gamma-InSe (R3m) (+2.4% biaxial strain in the (10-10) plane) was studied in GW (G₀W₀@r²SCAN), where its computed minimum vertical band gap equals 1.452 eV. When unstrained InSe (rhombohedral, R3m) is measured, the smallest direct gap is 1.35 eV.